Simulation summary

| crystal | space group | method | remark | formation energy [eV atom⁻¹] |
|---|---|---|---|---|
| Rb4K4Ag4As3P | Cm, No. 8 | HSE06 | - | -0.4 |
| TiNi12Sb3 | P4/mmm, No. 123 | PBEsol | - | -0.3 |
| BaAu2Si | I41/amd, No. 141 | LDA | doubtful: it includes the strain energy of another functional's geometry | -0.5 |
| Mn2AuC | R-3m, No. 166 | WC | doubtful: it includes the strain energy of another functional's geometry | -0.1 |
| MgHfNi | P-62m, No. 189 | r²SCAN | - | -0.2 |
| Sr2BiF2 | I4/mmm | PET-MAD-S 1.6 (machine-learned potential) | - | -3.0 |
| PtAg4 | I4/m, No. 87 | WC | doubtful: it includes the strain energy of another functional's geometry | 0.0 |
| CuGeAsS | R3m, No. 160 | SevenNet-0 (machine-learned potential) | - | -0.2 |
| SrAg2SnS4 | I222, No. 23 | HSE06 | - | -0.8 |
| Ti2Co | Fd-3m | HSE06 | - | -0.1 |
| HfTiMoCu | P4mm, No. 99 | MACE-MPA-0 (machine-learned potential) | - | -0.1 |
| ScNi4Pt | Cmmm, No. 65 | MACE-MPA-0 (machine-learned potential) | - | -0.4 |